Calculated properties

Within revPBE, GeSiN2O [Cc] (remark: doubtful: it includes the strain energy of another functional's geometry) is found to have a formation energy of -0.85 eV/atom.

WMoN2 [P6_3/mmc] was studied in DFT (PBEsol) (remark: doubtful: it includes the strain energy of another functional's geometry), where its formation energy equals -0.49 eV/atom.

BaSrZr2O6 [P4/mmm] was studied in LAK (remark: doubtful: it includes the strain energy of another functional's geometry), where its formation energy equals -3.62 eV/atom.

Li3Ag [I4/mmm] was studied in DFT (PBEsol), where its formation energy equals -0.13 eV/atom.

Within PET-OMat-S (machine-learned potential), Ge3HfSn2S9 [Cmmm] is found to have a formation energy of -0.14 eV/atom.

Within PET-OMat-S (machine-learned potential), ZrNbAg2 [Amm2] is found to have a formation energy of 0.13 eV/atom.

Within PBE+D3(BJ)+SOC, PbHgTe2 [P3m1] (remark: doubtful: it includes the strain energy of another functional's geometry) is found to have a formation energy of -0.06 eV/atom.

Within r2SCAN meta-GGA, Pd3PtGe2Sn2 [Pm] (remark: doubtful: it includes the strain energy of another functional's geometry) is found to have a formation energy of -0.48 eV/atom.